| Crystal | Space group | System | Theory | Result |
|---|---|---|---|---|
| hafnium molybdenum nitride HfMoN | P4/nmm | - | DFT (r2SCAN) | magnetization M 0.0 μ_B/atom |
| CsAuTe | R-3 | - | hybrid DFT (HSE06) | theoretical E<sub>gap</sub> 2.5 eV |
| SrCu<sub>6</sub>In<sub>6</sub> intermetallic | Immm | - | DFT (r2SCAN) | formation energy per atom -0.1 eV atom⁻¹ |
| MgV<sub>10</sub>Cu<sub>7</sub> intermetallic | Amm2 | - | DFT (r2SCAN) | cell volume per atom 13 Å^3/atom |
| samarium zirconium nitride SmZr<sub>2</sub>N<sub>3</sub> | C2/m | - | RPBE | adsorption energy of atomic hydrogen at the GGA-RPBE level -0.32 eV |
| niobium manganese cobalt antimonide NbMn<sub>2</sub>Co<sub>4</sub>Sb<sub>4</sub> | P4/mmm | - | DFT (r2SCAN) | crystallographic density D<sub>x</sub> 7.24 g/cm3; decomposition energy (negative if stable) 215 meV/atom; atomization energy per atom 3.84 eV atom⁻¹; density of states at the Fermi energy 0.24 per eV per atom |
| ordered Hf<sub>0.5</sub>Zr<sub>1.5</sub>N(10-12) | P-3m1 | - | DFT (r2SCAN) | surface formation energy 2.1 J m⁻² |
| VWCoNiB<sub>2</sub>(112) | Pmn2<sub>1</sub> | spin polarisation off | DFT (r2SCAN) | surface formation energy 3.4 J m⁻² |